Ge5N8Sn (F-43m, no. 216) by DFT (LDA) => electron effective mass 0.32 m_e
BGaP2 (Cm, no. 8) by HISS => computed band gap 2.0 eV